| crystal | space group | functional | lowest optical phonon at the zone centre (negative if imaginary) [cm⁻¹] |
|---|---|---|---|
| rhombohedral MnTiF6 (manganese(II) hexafluorotitanate) | R-3 | DFT (r2SCAN) | 92.25 |
| Rb2TaCl3F | Immm | hybrid DFT (HSE06) | 34.47 |